At the DFT-HSE06 level, a Na–F defect pair (Na_Ca–Fᵢ) in fluorite CaF₂ (most stable geometry for each charge state) (remark: not checked against measurements) shows a ΔEf (q = 0) at a hydrostatic volume change ΔV/V0 = -1.5% of 104 meV, a ΔEf (q = 0) at a hydrostatic volume change ΔV/V0 = +1.5% of -105 meV, a formation energy relative to the unstrained crystal at -2% biaxial strain in the (001) plane, most stable orientation, defect charge 0 of 175 meV, a formation energy relative to the unstrained crystal at +2% biaxial strain in the (001) plane, most stable orientation, defect charge 0 of -224 meV, a change in defect formation energy at -1% strain under uniaxial stress along [110] for charge state 0, most favorable orientation of 19 meV and a change in defect formation energy at +1% strain under uniaxial stress along [110] for charge state 0, most favorable orientation of -34 meV.
According to DFT-HSE06, a vacancy–H defect pair (V_Si–Hᵢ) in low quartz (O₂Si) (most stable geometry for each charge state) (remark: the supercell may bias an open shell's anisotropy; depends on the cell's size; not checked against measurements) has a ΔEf (q = 0) at a hydrostatic volume change ΔV/V0 = -1.5% of -29 meV, a ΔEf (q = 0) at a hydrostatic volume change ΔV/V0 = +1.5% of 51 meV, a formation energy at -2% (001) biaxial strain relative to the unstrained crystal, q = 0 of 119 meV, a change in defect formation energy at -1% strain under uniaxial stress along [100] for charge state 0, most favorable orientation of -50 meV and a change in defect formation energy at +1% strain under uniaxial stress along [100] for charge state 0, most favorable orientation of -79 meV.